DFT results

| Formula | System | Method | Remark | Result |
|---|---|---|---|---|
| gaseous CuH | - | PBE0-D3(BJ) | - | interatomic distance between the central copper atom and the hydrogen atom of the ligand 1.461 Å; IAO atomic charge at the Cu centre 0.25 e; Bader charge of the central Cu atom 0.21 e |
| gaseous Ir(C5Me5) | name: (pentamethylcyclopentadienyl)iridium | ωB97M-V//ωB97X-D3(BJ) | a ground state's spin is unsure | Ir 5d character of the orbital vacated on vertical ionization 45 %; C 2p character of the orbital vacated on vertical ionization 44 %; H 1s character of the orbital vacated on vertical ionization 5 %; fraction of the orbital vacated by vertical ionization not spanned by the occupied free-atom shells 6 %; r_rms (ionized orbital, vertical ionization) 1.9 Å |
| monoclinic Hf0.5Zr0.5O2 of space group P21/c doped with Gd (6.25% of cation sites) and Ge (3.12% of cation sites), compensated by vacancies on 1.56% of O sites | stress-free, one quasi-random Zr15Hf14Gd2GeO63 cell | LDA | not checked against measurements | ΔE relative to the polar Pca2_1 phase -28.1 meV per formula unit |
| amorphous Al2O3 on amorphous InGaZnO4 | O vacancy with added NH (charge +2; 1.4 Å into the amorphous InGaZnO4 from the interface; nearest its centre are N at 1.4 Å, H at 1.4 Å and O at 1.8 Å) in a stack | PBEsol on HSE06 geometries | atoms' shifts narrowly missed their lab check; one small model of the interface; includes a wider rearrangement of the stack; the passivant doesn't stay bonded at the defect | mean initial-state O 1s core-electron binding energy shift (ΔCEBE) induced by the defect on 2 atoms lying 3.7 Å from its centre, the higher in value of 2 classes at that radius 0.47 eV; defect-induced initial-state Al 2p core-level shift for one atom 3.7 Å from the defect center 1.26 eV; defect-induced initial-state Al 2p core-level shift for one atom 3.8 Å from the defect center 1.05 eV; defect-induced initial-state In 3d core-level shift for one atom 4.4 Å from the defect center 0.46 eV |
| monoclinic Ga2O3 | N dopant on an O site adjacent to a N dopant on an O site, charge +2, on the O site with 3 Ga at 1.84 to 1.94 Å | r2SCAN | such values missed their lab check | oxygen 1s initial-state chemical shift in binding energy, referenced to the perfect lattice and averaged over the 2 atoms in the lower-valued of 2 distinct sets lying 2.7 Å from the centre of the defect 0.58 eV; oxygen 1s initial-state chemical shift in binding energy, referenced to the perfect lattice and averaged over the 2 atoms in the higher-valued of 2 distinct sets lying 2.7 Å from the centre of the defect 0.71 eV; mean initial-state O 1s binding energy shift of 2 atoms at 3.2 Å from the defect centre, relative to the pristine crystal 0.71 eV; mean initial-state O 1s binding energy shift of 2 atoms at 3.6 Å from the defect centre, relative to the pristine crystal 1.00 eV |
| a-In–Ga–Zn–O with cation ratio In:Ga:Zn = 5:1:3 | O atom (bonded to 3 In and 1 Zn at 2.07 to 2.23 Å), defect-free, quenched sample 3 | r2SCAN with semicore states | such values missed their lab check; a learned potential made the glass | electric quadrupole coupling constant C_Q of the O-17 nucleus 2.12 MHz |
| gaseous RuOBr2⁺ | doublet, cation of: dibromooxoruthenium | B2GP-PLYP-D3(BJ)//ωB97X-D3(BJ) | spin-contaminated | quartet-state electronic energy with respect to the doublet state 0.21 eV |
| hexafluoroacetylacetone (enol) adsorbed on bare α-MoO3(010) | coverage 0.77 per nm², intact | r2SCAN+rVV10 | - | smallest interatomic distance between non-bonded adsorbate F and surface Mo atoms 3.49 Å; largest change in C–F bond distance upon adsorption 0.015 Å |
| beta-N4Si3 | Hf dopant on a Si site adjacent to a Mg dopant on a Si site, charge -1, C1 but nearly Cs symmetry | HSE06 at r2SCAN's lattice | - | interatomic distance d_Mg–N from the defect Mg, averaged over 3 adjacent N atoms 1.920 Å |
| gas-phase ion-pair formation e⁻ + ScCl3(SMe2) → ScCl2(SMe2)⁺ + Cl⁻ + e⁻ | - | PBE0-D3(BJ)//ωB97X-D3(BJ) | not checked against measurements | thermochemical onset at 0 K 7.74 eV |
| the reaction MoBr2* → MoBr* + Br* on Si-terminated tetragonal MoSi2(112) | - | r2SCAN+rVV10//rev-vdW-DF2 | the same calculation in rev-vdW-DF2 missed its lab check | barrier height from the adsorbed reactant to the transition state 0.64 eV |
| the reaction CH2NH2* → CH2* + NH2* on Al-terminated θ-CuAl2(001) | - | harmonic transition-state theory on r2SCAN+rVV10//rev-vdW-DF2 | the same calculation in rev-vdW-DF2 missed its lab check on barriers | log₁₀ of the forward rate constant kf (s⁻¹) at 200 °C 2.1; log₁₀ of the forward rate constant kf (s⁻¹) at 300 °C 4.2; log₁₀ of the forward rate constant kf (s⁻¹) at 400 °C 5.7; log10 of the backward rate constant in site⁻¹ s⁻¹ at 300 °C and unit coverages -11.8 |
| gaseous HfI⁺ | singlet, cation of: hafnium monoiodide | PBE0-D3(BJ)//ωB97X-D3(BJ) | - | relative electronic energy of the triplet (singlet = 0) 0.11 eV |
| individual Ti atom on a free-standing 1H-WS2 monolayer in which O occupies one S site of the upper S plane | where it lands from below | r2SCAN+rVV10 | this method missed its lab check | signed height from the midplane of the layer, positive above -3.04 Å |
| [Ni(NH3)4(H2O)2]²⁺(aq) + NH3(aq) ⇌ [Ni(NH3)5(H2O)]²⁺(aq) + H2O | - | ωB97M-V/C-PCM//B3LYP-D4 with no outer waters | the same calculation in ωB97M-V/SMD missed its lab check | log₁₀ K_bind (25 °C) 3.1 |
| substitutional Ti on the Zn site at the 180° domain wall lying in the (21-30) plane of wurtzite ZnO | an IDB* with a kink every 2½ cells, whose step moves those kinks, charge +2, one defect per 89 Å² of wall | r2SCAN+rVV10 | not checked against measurements; uncorrected for its images' field, which can attract the wall | barrier to the wall stepping through the defect in the more favorable direction 0.170 eV; harder-direction activation barrier for a domain-wall step across the defect 0.176 eV; maximum cumulative energy rise as the domain wall passes the defect, easier direction 0.634 eV; overall energy barrier for the domain wall to pass the defect, harder direction 0.634 eV |
| gas-phase ion-pair formation e⁻ + Mo(PMe3) → Mo⁻ + PMe3⁺ + e⁻ | - | CCSD(T)//ωB97X-D3(BJ) | not checked against measurements; a ground state's spin is unsure | thermochemical onset at 0 K 7.57 eV |
| isolated neutral B–W atom pair | lowest electronic state found, head-on collision, by centre-of-mass energy | scalar-relativistic ωB97M-V | not checked against measurements; lacks spin-orbit coupling, which matters here | apsis of the collision at 1 eV 1.449 Å; apsis of the collision at 3 eV 1.379 Å; apsis of the collision at 10 eV 1.239 Å; apsis of the collision at 30 eV 1.049 Å; apsis of the collision at 100 eV 0.819 Å; apsis of the collision at 300 eV 0.613 Å |
| O* on Si-terminated Mo3Si(110) | 1.5 O atoms/nm², most stable site | RPBE on rescaled rev-vdW-DF2 geometries | the same calculation in rev-vdW-DF2 missed its lab check on pure metals | ΔE_ads for H2O(g) + * → O* + H2(g) (negative if exothermic) -0.29 eV |
| aqueous Ge-Sn scission with HF as the etching species (GeF3-SnH3 cluster for GeSn) | 3 further explicit waters, etchant at 1 mol/L, a second alternative to the lowest path found, associative path | LC-ωPBE-D3(BJ)/SMD//B3LYP-D4 | this method missed its lab check | Gibbs free energy barrier at 25 °C (largest rise from the reactants or any preceding minimum) 209.3 kJ mol⁻¹ |
| non-crystalline InGaZnO4 | O atom (bonded to 2 Ga and 1 Zn; 3.67 Å from the defect) at interstitial H (charge -1; as a hydroxyl; nearest metals Zn at 2.3 Å, Ga at 2.3 Å, Ga at 2.5 Å, Ga at 2.6 Å and Zn at 2.9 Å) | r2SCAN | not checked against measurements; a learned potential made the glass; it may ionize in a larger cell; metals trap two of the electrons, and in HSE06 such forms are almost never as stable as charge +1; without the cell's charged background, about 0.2 eV higher per unit of positive charge; with the core hole its sign may differ | initial-state O 1s core-level binding energy shift relative to the O average in the defect-free film 0.03 eV; initial-state O 1s core-level shift (CLS) from the same atom's binding energy in the pristine structure 0.14 eV |
| bilayer of MoSSe (Se-Mo-S from the bottom) on MoSSe (S-Mo-Se from the bottom) midway between AbA BaB and AbA CbC stacking | sites lettered from the bottom, anions in capitals | HSE06-D3(BJ) on r2SCAN+rVV10 geometries | not checked against measurements; sensitive to the layer spacing, which this method didn't relax | total energy minus that of the AbA BaB stacking sequence 41.11 meV per unit cell |
| bare Ru(0001) | reaction RuO4 → RuO3* + O* at a full inhibitor layer of trimethoxy(propyl)silane (bound by Si(nPr)(OMe)3 → SiC6H15O3* + ½ H2; 1.9 per nm²), less one molecule per cell,, 1.57 nm² cell, gas at 10 Pa | transition-state theory on r2SCAN+rVV10 | not checked against measurements; an unconfirmed saddle; with estimated vibrations | log₁₀ of the net reaction rate per surface site (s⁻¹) at 150 °C, side reactions ignored 4.3; log₁₀ of the net reaction rate per surface site (s⁻¹) at 250 °C, side reactions ignored 4.3; log₁₀ of the net reaction rate per surface site (s⁻¹) at 350 °C, side reactions ignored 4.2 |
| interstitial H atom in the vicinity of the a-Al2O3/a-InGa3Zn2O8 interface | 2.4 Å into the amorphous Al2O3 from interface 2, bonded to 1 O at charge +1, bonded to 2 Al at charge -1 | HSE06 | one site in one model; one charge is only metastable; this method missed its lab check; includes rebonding | offset ΔQ of the potential energy minima in the configuration coordinate diagram, +1/-1 7.1 amu^½ Å |
| antipolar Pbca ZrO2 (010) slab in vacuum (6 cation layers) | indexed on a 10.1 × 5.3 × 5.1 Å cell, with 2 × (O replaced by 2 F) on each face per 51 Å² cell | r2SCAN on r2SCAN+rVV10 geometries | not checked against measurements | surface energy (mean of both faces, relative to the crystal and free HF and H2O at 0 K) -0.13 J/m^2; energy measured from bulk monoclinic (P21/c) and reservoirs of free HF and H2O at 0 K 6.0 meV per cation; total energy of the corresponding bulk phase relative to the bulk m-phase (P21/c) 39.8 meV per cation; total-energy change per oxygen atom of the bare film replaced by 2 F, with uptake of HF and release of H2O (exothermic if negative) -2.951 eV; size of the vacuum-level shift from one face to the other 0.00 eV |
| an N dangling bond (backed by two Si and one Ga) near the interface of Si3N4 on the polar faces of Al0.25Ga0.75N | 1.1 Å into the amorphous Si3N4 from interface 1, the metal face, (0001), of Al0.25Ga0.75N against Si3N4, total charge 0, reaction: N• + H2 → N-H + H | r2SCAN | one path at one site in one model; the released atom ends up bonded, not free; more than one step, with one saddle converged; only H's modes are counted; not checked against measurements | ZPE correction to the forward barrier (H) -0.018 eV; ZPE correction to the forward barrier (D) -0.012 eV; ZPE(transition state) − ZPE(final state) for hydrogen -0.022 eV; ZPVE correction to the reverse reaction barrier with D -0.016 eV; reaction ZPE change, products minus reactants, with ¹H 0.004 eV; ZPE(final state) − ZPE(initial state), D isotope 0.003 eV |
| the gas-phase ligand exchange CoCp2 + AlCl3 → CoCpCl + AlCpCl2 | - | r2SCAN-D4//ωB97X-D3(BJ) | not checked against measurements; spin-contaminated | transition-state enthalpy at 298 K (relative to the separated reactants, doublet path, step 2 of 2) -12.9 kJ/mol |
| CH3NCH2(ads) → CH3NCH(ads) + H(ads) on Al-terminated γ-TiAl(110) | - | harmonic transition-state theory on r2SCAN+rVV10//rev-vdW-DF2 | the same calculation in rev-vdW-DF2 missed its lab check on barriers; the slab's lower magnetic state isn't used | log₁₀ of the forward rate constant kf (s⁻¹) at 200 °C 10.3; log₁₀ of the forward rate constant kf (s⁻¹) at 300 °C 10.8; log₁₀ of the forward rate constant kf (s⁻¹) at 400 °C 11.2; log10 of the backward rate constant in site⁻¹ s⁻¹ at 300 °C and unit coverages 5.6; log10 of the reaction probability per gas-surface collision at 300 °C 0.0 |
| the reaction cyclo[CH(SiCl2)CHCHCHCH]* → (Cp)* + SiCl2* on Si-terminated C54-TiSi2(111) | - | harmonic transition-state theory on RPBE//rev-vdW-DF2 | the surface itself rearranges | log10 of the backward rate constant in site⁻¹ s⁻¹ at 300 °C and unit coverages 6.8 |
| a free-standing (-101) film of 8 cation layers cut from monoclinic (P21/c) HfO2 | 1×2 cell, bare | one-shot HSE06 on r2SCAN+rVV10 orbitals and geometries | not checked against measurements | surface energy (mean of both faces) 1.47 J/m^2; ΔE vs. bulk monoclinic (P21/c) 398.7 meV per cation |
| a-In–Ga–Zn–O with cation ratio In:Ga:Zn = 2:1:2 | O atom (bonded to 1 In, 1 Ga and 2 Zn; 3.67 Å from the defect) at interstitial H (charge +1; as a hydroxyl; nearest metals Zn at 2.4 Å, Zn at 2.5 Å, In at 2.8 Å, Ga at 3.0 Å and In at 3.1 Å) | HSE06 on r2SCAN geometries | such values missed their lab check; a learned potential made the glass | electric quadrupole coupling constant C_Q of the O-17 nucleus 2.39 MHz |
| H-terminated Si(100)-(2×1), one H per surface dimer atom | reaction MoOF4 → MoOF4* (in which the surface's Si-H bond parts), 1.18 nm² cell | r2SCAN+rVV10 | its electronic state is in doubt | lower bound on the imaginary frequency along the reaction coordinate at the transition state 25 cm^-1 |